DFT results

HSE predicts that an O vacancy with added 2 F near the interface of orthorhombic HfO2(100) on amorphous SiO2 (0.7 Å into the orthorhombic HfO2 from interface 1) (remark: one site in one model; this method missed its lab check) has an isotropic Hf-177 hyperfine coupling of the atom with the most spin (charge state -1) of 34.9 MHz.